r²SCAN+rVV10 run on Cs4AuCl3 (space group Cmmm) finished: E_form = -1.8 eV per atom
DFT (r2SCAN) run on HfPd4In3 (space group I4/mmm) finished: modulus of rigidity (G) = 46 GPa, E-modulus = 124 GPa
DFT (r2SCAN) run on CaCu3Ir4O12 (space group Im-3), (100)-oriented surface finished: surface energy σ = 1.5 J/m^2
hybrid DFT (HSE06) run on Pb2CdTeO6 (space group P2_1/c) finished: total magnetic moment per atom = 0.0 μB/atom
DFT (r2SCAN) run on lithium calcium silicate (space group I-42m) finished: density ρ = 2.97 g cm⁻³, ΔE vs. competing phases = -19 meV per atom, cohesive energy = 5.57 eV per atom
DFT (r2SCAN) run on Y2Fe5Ni3B2 (space group P6mm) finished: mean atomic volume = 13 Å^3/atom
DFT (r2SCAN) run on YAl7N8 (space group Cm) finished: density ρ = 3.59 g cm⁻³, ΔE vs. competing phases = 154 meV per atom, cohesive energy = 5.75 eV per atom
DFT (r2SCAN) run on Sr2La8Si5CO26 (space group P1), (10-1) surface finished: surface energy σ = 1.2 J/m^2
DFT (r2SCAN) run on La2SbN (space group P4/nmm) finished: total magnetic moment per atom = 0.0 μB/atom
DFT (r2SCAN) run on Ti2Pt3 (space group Cmcm), (110) surface finished: vacuum work function = 4.1 eV
DFT (r2SCAN) run on Fe4Co (space group I4/mmm), (110)-oriented surface finished: hydrogen adsorption energy calculated with the r²SCAN functional = -0.75 eV, sulfur adsorption energy calculated with the r²SCAN functional = -2.68 eV, difference in adsorption energies (H minus S) at the r²SCAN level = 1.93 eV
r²SCAN+rVV10 run on Mn5B6 (space group Cmmm) finished: mean atomic volume = 8 Å^3/atom